Task: estimate the r2SCAN result for Cr4InSe8(100) [F-43m].
Answer: adsorption energy of intact CH4 (r²SCAN) -0.06 eV

Q: What does r2SCAN give for Ni4Sc5Si6(011) [Immm]?
A: The adsorption energy of intact CH4 (r²SCAN) is -0.20 eV.

Task: estimate the r2SCAN result for the (010) surface of La3Cu3In [Cmcm].
Answer: adsorption energy of intact CH4 (r²SCAN) -0.20 eV

Task: estimate the r2SCAN result for SnPd3Sc2(11-20) [P-3m1].
Answer: adsorption energy of intact CH4 (r²SCAN) -0.19 eV

Q: What does r2SCAN give for Cd3IrLa3(111) [Fd-3m]?
A: The adsorption energy of intact CH4 (r²SCAN) is -0.18 eV.

Q: What does r2SCAN give for Co7Ti(111) [Fm-3m]?
A: The adsorption energy of intact CH4 (r²SCAN) is -0.20 eV.

Task: estimate the r2SCAN result for SnCdCu2Te3S(010) [Cm].
Answer: adsorption energy of intact CH4 (r²SCAN) -0.14 eV

Task: estimate the r2SCAN result for Pt2TiMg(110) [Fm-3m].
Answer: adsorption energy of intact CH4 (r²SCAN) -0.19 eV

Q: What does r2SCAN give for AlB2-type hafnium diboride(10-11) [P6/mmm]?
A: The adsorption energy of intact CH4 (r²SCAN) is -0.16 eV.

Q: What does r2SCAN give for gadolinium orthoniobate(110) [C2/c]?
A: The adsorption energy of intact CH4 (r²SCAN) is -0.24 eV.

Task: estimate the r2SCAN result for the (0001) surface of hexagonal ReB2 [P63/mmc].
Answer: adsorption energy of intact CH4 (r²SCAN) -0.08 eV

Task: estimate the r2SCAN result for digallium pentatelluride(100) [I4/m].
Answer: adsorption energy of intact CH4 (r²SCAN) -0.09 eV

Task: estimate the r2SCAN result for Cu3MgLa3(130) [Cmcm].
Answer: adsorption energy of intact CH4 (r²SCAN) -0.19 eV

Q: What does r2SCAN give for the (110) surface of Y12Ni6Te [Im-3]?
A: The adsorption energy of intact CH4 (r²SCAN) is -0.19 eV.

Q: What does r2SCAN give for Ti7Ga2O6(40-1) [C2/m]?
A: The adsorption energy of intact CH4 (r²SCAN) is -0.15 eV.

Task: estimate the r2SCAN result for the (011) surface of CaZn2 [Imma].
Answer: adsorption energy of intact CH4 (r²SCAN) -0.16 eV